Calculated properties

Formula; Space group; Functional; Effective mass of electrons [m_e]
Ag(XeF2)2(PF6); I4/mcm; r2SCAN+rVV10; 1.90
Na5LaW4O16; I41/a; DFT (r2SCAN); 7.00
3R β-copper(I) thiocyanate; -; DFT (r2SCAN); 1.70
RbLiPaS3; Cmcm; r2SCAN+rVV10; 7.70
Sr3(PO4)2 (strontium phosphate); P2_1/c; DFT (r2SCAN); 0.56
alpha-cesium hydrogen difluoride; I4/mcm; DFT (r2SCAN); 0.53
Y3Mg2Sb3O14; R-3m; DFT (r2SCAN); 0.43
AsPO5; C2/c; DFT (r2SCAN); 0.82